cubic BeS(110)/orthorhombic Sn2S3(001) stack; r2SCAN+rVV10; work of separation: 0.21 J/m²; shortest distance across: 2.38 Å; interface dipole: 0.29 eV
P6/mmm LaZn5(0001) on P63/mmc Nb2GaC(0001); r2SCAN+rVV10; work of separation: 4.27 J/m²; shortest distance across: 2.74 Å; contact potential: -0.08 eV